Calculated properties

Crystal, Case, Theory, Remark, VBM depth below the mean vacuum level of the two faces [eV], Electron affinity E_vac − E_C (avg. of both sides) [eV], Calculated E_gap (counting any surface states) [eV]
unsupported 6-cation-layer HfO2 (100) slab cleaved from the monoclinic P21/c phase, with 1 H2O taken up on each face per 27 Å² cell, r2SCAN+rVV10, not checked against measurements; sensitive to the arrangement of H; the k-mesh can miss a band edge, 6.96, 2.28, 4.68